monoclinic Np2PaRb3Te6 (space group C2/m) by r²SCAN+rVV10 → mean atomic volume 38.4 Å^3/atom